First-principles data

formula & space group & case & method & remark & result & experiment \\
\hline
beta-GaN(110) & - & thickness t = 4.8 Å & HSE06@PBE & - & calculated E$_g$ (direct) 2.814 eV & bulk GaN (zincblende, F-43m): band gap = 3.28 eV (0 K) \\
tetragonal PtLi$_2$H$_4$ & I4/mmm, #139 & Cu-on-Pt substitution, 1 out of 4 & PBEsol & - & energy of substitution 2.42 eV & - \\
monoclinic Ni$_2$GeSi(010) & P2$_1$/m, #11 & thickness t = 10.1 Å & LDA & - & density of states within about 0.2 eV of the Fermi energy 0.400 states/eV per atom & - \\
cubic Ni$_3$Si(111) & Pm$\bar{3}$m, #221 & thickness t = 6.1 Å & LDA & - & work function φ 5.03 eV & - \\
rhombohedral In$_2$SiS(11$\bar{2}$0) & R3m, #160 & thickness t = 8.5 Å & r2SCAN+rVV10 & - & calculated E$_g$ (direct) 0.629 eV & - \\
trigonal WNbCN & P3m1, #156 & Mo-on-W substitution, 1 out of 9 & PBE & - & cell length a 2.963 Å; c 5.568 Å; average distance from the dopant site to its 6 nearest neighbors 2.178 Å; ΔV/V (per-atom volumes) -0.065 % & - \\
rhombohedral SnPbSTe & R3m, #160 & - & PBE & - & atomic volume 30.0 Å³ per atom & - \\
TiCuAl4 & P4/nmm & - & EAM (force field) & doubtful: it relaxed to a cell whose proportions differ from the given one's by over 8% & atomic volume 19.0 Å³ per atom & - \\